DFT results

- Hf₂S in P6₃/mmc, -1.2% biaxial strain in the (10-10) plane: HSE12s+SOC volume 19 Å³ per atom
- ordered GeS₀.₅Se₁.₅ in P1̄: rVV10 density of states within about 0.4 eV of the Fermi level 0.510 states/eV per atom
- Hf₂GaN in R3m: PBEsol volume 15 Å³ per atom
- In₂Ga₃NAs₄ in R3m: PET-MAD-S 1.6 (machine-learned potential) bulk modulus 69 GPa
- K₂HfCl₂I₄ in C2/m, +2.4% uniaxial strain along [001], other dimensions held: GW (G0W0@r2SCAN) computed band gap 4.4 eV
- KLaPo₂ in P6₃/mmc: r²SCAN volume 42 Å³ per atom
- SrAu in R3̄m: r²SCAN density of states within about 0.2 eV of the Fermi level 0.493 states/eV per atom, mean Fermi velocity 6.150 10⁵ m/s
- ZnMoO4 in I41/a: LDA mean electronic relative permittivity 5.438, long-wavelength refractive index (mean over directions) 2.332, birefringence (extraordinary less ordinary index) -0.201
- SrIr₂O₆ in P3̄1m, +5.4% shear strain between [11-20] and [1-100]: PBEsol density of states within about 0.2 eV of the Fermi level 0.897 states/eV per atom, largest spin moment on one atom 0.000 μB, energy relative to the unstrained cell 4.456 meV/atom, shear stress 1.941 GPa, spin polarisation near the Fermi level 2.22 %
- ordered Cd₀.₇₅Hg₀.₂₅Pt in I4/mmm, on the lattice of Cd3Pt4Zn: r²SCAN mean distance to the nearest neighbour 2.802 Å, mean distance from the Hg site to its 12 nearest neighbours 2.860 Å
- SrLaAg₂Pb₂ in P3̄m1: r²SCAN lowest optical phonon at the zone centre (negative if imaginary) -28.44 cm⁻¹
- Cu₂ZnAsS₄ in I4̄2m: HSE06 computed band gap 0.0 eV
- RbAgZrF6 in P312: PBEsol lowest optical phonon at the zone centre (negative if imaginary) 27.82 cm⁻¹, mean electronic relative permittivity 2.132, long-wavelength refractive index (mean over directions) 1.460, birefringence (extraordinary less ordinary index) -0.079
- CoCu2In2 in P3m1: optPBE-vdW net moment 0.1 μB per atom
- KAuH₂ in Immm: PET-OMAD-S (machine-learned potential) (remark: without LO-TO splitting) top optical phonon 1248 cm⁻¹
- Ca2IrRhAg in Cm: rev-vdW-DF2 density of states within about 0.4 eV of the Fermi level 0.671 states/eV per atom